{"formula": "Ta8PdPt", "sg": "P-1", "xc": "rVV10", "remark": "doubtful: it includes the strain energy of another functional's geometry", "E_mix (ref. Ta4Pt and Ta4Pd, both I4/m) [meV atom⁻¹]": -1.415}